[r²SCAN] ordered Hf₀.₅Zr₀.₅O₂ (Pc), (Si_Hf + Sc_Hf) complex, polar orthorhombic phase, Hf and Zr in alternate (001) planes, charge -1, C1 symmetry (remark: the structure may be metastable in r2SCAN): average distance between the defect Si atom and 4 neighboring O atoms = 1.672 angstrom, total spin magnetic moment = 0 μB
[HSE06 at r2SCAN's lattice] wurtzite ZnO (P6₃mc), (Si_Zn + Cu_Zn) complex, charge +1, C1 symmetry: average distance between the defect Si atom and 4 neighboring O atoms = 1.654 angstrom
[RPBE at r2SCAN's lattice] theta-Al₂O₃, Si_Al center, charge +1, Cs symmetry: average distance between the defect Si atom and 4 neighboring O atoms = 1.655 angstrom